formula	case	method	remark	isotropic component of the aluminum-27 hyperfine interaction [MHz]	²⁷Al anisotropic hyperfine constant b (A∥ = a + 2b) [MHz]
theta-Al<sub>2</sub>O<sub>3</sub>	vacancy-H pair (V<sub>Al</sub>–H<sub>i</sub>), charge 0, spin 1, on the Al site with 4 O at a mean 1.77 Å, about C1 symmetry, nucleus: Al with 4 O at 1.75 to 1.80 Å, 3.4 Å from the atom with the most spin	DD-PBE0 on HSE06 geometries	the isotropic part lacks core polarization	-8.39	-0.31
2H-AlN	Zn-H pair (Zn<sub>Al</sub>–H<sub>i</sub>), charge +1, spin 1/2, about Cs symmetry, nucleus: Al with 4 N at 1.87 to 1.90 Å, 1.9 Å from the atom with the most spin, mean of 2 alike	HSE06	the isotropic part lacks core polarization	-23.0	0.84